r²SCAN+D3(BJ) gives BiNSe2F6 (Cmmm) (remark: doubtful: two programs disagree under rev-vdW-DF2) a volume of 18.1 Å³/atom.

rev-vdW-DF2 gives InGaS3 (Cmc21) a hole mass (harmonic mean over directions) of 0.767 m_e.

DFT-r2SCAN gives the Pd-Fe-Co compound PdFeCo6 (Cmmm) a magnetic moment of 1.81 μB/atom.

DFT-r2SCAN gives Pb2YNbO6 (C2/m) (+0.8% biaxial strain in the (001) plane) a computed smallest direct gap of 2.625 eV.

DFT (LDA) predicts that C2H5N11O2 (P-1) has a computed smallest direct gap of 1.961 eV.

SevenNet-l3i5 (machine-learned potential) predicts that cadmium zinc telluride (Cd3Zn2Te5) (R3m) has a formation energy of -0.46 eV/atom.

DFT-PBEsol gives SrTaNO2 (Pmc21) (+2% uniaxial strain along [010]) an electron effective mass of 0.55 m_e.

HSE06+D3 gives COS (R3m) a lowest optical phonon at the zone centre (negative if imaginary) of 85.88 cm⁻¹.

DFT-PBEsol gives CrOF2 (P4/mmm) (remark: not the ground state; doubtful: two programs disagree under PBEsol) an elastic constant C33 of 548.8 GPa.

DFT-PBEsol predicts that Tl2SnH5F (I4mm) has an electron effective mass of 0.41 m_e.

DFT-PBEsol predicts that Y2Mn3CoGe4 (P-4m2) has a density of states within about 0.2 eV of the Fermi level of 0.641 states/eV per atom, a spin polarisation near the Fermi level of -26.94 % and a largest spin moment on one atom of 2.308 μB.

DFT-HSE06 predicts that IrPt (I41/amd) has a density of states within about 0.2 eV of the Fermi level of 0.791 states/eV per atom, a mean Fermi velocity of 5.805 10⁵ m/s, a shear modulus (Hill average) of 153.1 GPa, a Young's modulus (Hill average) of 399.2 GPa, an elastic constant C11 of 509.9 GPa and an elastic constant C12 of 263.2 GPa.

DFT-PBEsol predicts that the Pd-Au-Cu-Sn compound Pd4AuCuSn4 (Pm) has a formation energy of -0.38 eV/atom.

DFT-PBEsol predicts that Ni5AgIn9 (P31m) has a formation energy of -0.16 eV/atom.

DFT (LDA) predicts that hexagonal ZnTiO3 (remark: doubtful: it includes the strain energy of another functional's geometry) has a formation energy of -2.71 eV/atom. Experiment gives it a formation enthalpy of -2.681 eV/atom (298 K).

DFT-PBEsol gives In7N3Sb2As2 (P1) (at 1.5 GPa) a volume of 22.5 Å³/atom.

DFT-r2SCAN predicts that VFe2Ni5 (I4/mmm) (remark: doubtful) has a bulk modulus of 196 GPa.

DFT-PBEsol predicts that SrTeSe2 (P4mm) (remark: without LO-TO splitting) has a highest zone-center phonon of 142 cm-1.

DFT-HSE06 predicts that YSeF (P63/mmc) (in the YSF lattice) has a mean distance to the nearest neighbour of 2.530 Å and a mean distance from the Se site to its 4 nearest neighbours of 2.746 Å.

SevenNet-l3i5 (machine-learned potential) gives LiLa2AgO2S2 (P-4m2) a formation energy of -2.25 eV/atom.

SevenNet-0 (machine-learned potential) predicts that the Co-Ni-Sn compound CoNiSn6 (R-3) has a formation energy of -0.08 eV/atom.

HLE17 predicts that Na3ScCl6 (R3) has a computed band gap of 4.14 eV.

DFT-HSE06 predicts that Al6N3P2As (Pmm2) (under an applied pressure of 8 GPa) has a density of states within about 0.4 eV of the Fermi level of 0.075 states/eV per atom.

DFT-PBEsol gives the Fe-Co compound FeCo5 (Cmmm) a density of states within about 0.2 eV of the Fermi level of 0.990 states/eV per atom, a spin polarisation near the Fermi level of -65.30 %, a shear modulus (Hill average) of 103.8 GPa, a Young's modulus (Hill average) of 271.6 GPa, a largest spin moment on one atom of 2.591 μB and a Poisson's ratio (Hill average) of 0.308.